First-principles data

amorphous HfO₂ surface with an OH density of 6.7 nm⁻², reaction C6H4N3* + H2O → benzotriazole + OH* at a full inhibitor layer of benzotriazole (bound by benzotriazole + OH* → C6H4N3* + H2O; 4.2 per nm²), 1.19 nm² surface unit cell, gas-phase pressure of 10 Pa; transition-state theory on rev-vdW-DF2//r2SCAN+rVV10 (remark: r2SCAN+rVV10 missed its lab check on layers' densities and losses; one patch of a glass that a learned potential made); Arrhenius activation energy referenced to the adsorbed state at 250 °C: 0.11 eV; log10 of the rate constant from the adsorbed state in s⁻¹ at 250 °C: 11.3; E_a,des of the gaseous product at 250 °C (Arrhenius): 0.84 eV; decadic logarithm of the rate constant for release of the gaseous product from the surface in s⁻¹ at 250 °C: 10.6; log10 of the reaction probability per surface collision at 250 °C: -0.3